Calculated properties

LiCa2IrO6 in P21/c by DFT-r2SCAN -> formation energy -2.01 eV/atom
monoclinic AgSbTeSe in Cm by r²SCAN+rVV10 -> atomic volume 27.3 Å3/atom
tetragonal C9H20Br5N in I-4 by r²SCAN+rVV10 shifted to the HSE06 gap -> n(E ⊥ c) at 589 nm 1.82, index of refraction along c at a wavelength of 589 nm 1.86
tetragonal FeCoIr in I4mm by DFT-r2SCAN -> N(EF) 0.52 per eV per atom
tetragonal SrNbIr2Al in I-4m2 by DFT-r2SCAN -> dNN(Ir–Al) 2.58 Å, dNN(Nb–Ir) 2.58 Å, dNN(Sr–Ir) 3.28 Å
trigonal HoFeTeO6 in P-31c by r²SCAN+U -> formation energy -2.21 eV/atom
MgSO4·4H2O in P21/c by r²SCAN+rVV10 shifted to the HSE06 gap -> long-wavelength index of refraction 1.51, high-frequency relative permittivity 2.29, refractive index at 589 nm 1.52, long-wavelength birefringence 0.015, refractive-index anisotropy at 589 nm 0.015, reciprocal dispersive power 90; vs measured: refractive index 1.49 (leonhardtite (starkeyite), at 589 nm, least principal value)
hexagonal HfZrGeC in P-6m2 by DFT-r2SCAN -> Vzz(Hf) 3.62 ×10²¹ V/m², ηQ(Hf) 0.00, magnitude of the Hf quadrupole coupling constant 295 MHz, Hf NQR frequency ν_NQR (highest line) 63.2 MHz, Vzz(Zr) 1.06 ×10²¹ V/m², ηQ(Zr) 0.00
monoclinic YMn5Al7 in Cm by DFT-r2SCAN (remark: metallic, and in good metals electrons carry most of the heat) -> Pugh ratio (K/G) 1.25, P-wave velocity VP 6.34 km s⁻¹, speed of sound (transverse waves) 3.94 km s⁻¹, average acoustic velocity 4.35 km s⁻¹, Debye temperature (ΘD) 518 K, minimal lattice thermal conductivity (k_min) 1.3 W/(m·K)
tetragonal Sc4AlGe7 in I-4m2 by DFT-r2SCAN -> ħω_p (intraband, unscreened) 4.16 eV, lowest unscreened intraband plasma energy over electric-field directions 2.07 eV, first (lowest) plasmon energy 16.61 eV, LSPR quality factor −ε′/ε″ (λ = 633 nm) 0.10, opaque-surface solar absorptance α_sol 38 %, VLT (10 nm film) 21 %
orthorhombic VCrFe14 in Cmmm by DFT-r2SCAN -> Vzz(V) 2.77 ×10²¹ V/m², ηQ(V) 0.45, magnitude of the V quadrupole coupling constant 3.49 MHz, V NQR frequency ν_NQR (highest line) 0.732 MHz, Vzz(Cr) -1.33 ×10²¹ V/m², ηQ(Cr) 0.85
orthorhombic NbMo in Imma by DFT-r2SCAN -> ħω_p (intraband, unscreened) 7.31 eV, lowest unscreened intraband plasma energy over electric-field directions 7.08 eV, first (lowest) plasmon energy 11.03 eV, LSPR quality factor −ε′/ε″ (λ = 633 nm) 0.07, opaque-surface solar absorptance α_sol 33 %, VLT (10 nm film) 16 %